KNaH₂ (P4/mmm, No. 123), [110]–[001] shear strain: +3% / DFT (LDA) / minimum optical phonon frequency ω_min at the Γ point (imaginary modes negative) -39.95 1/cm / one-third of the trace of the high-frequency dielectric tensor 3.240 / zero-frequency electronic refractive index (directional average) 1.800
ScSb₃Se₃Te₃ (R3m, No. 160) / rev-vdW-DF2 / harmonic mean of the directional hole effective masses 0.102 m_0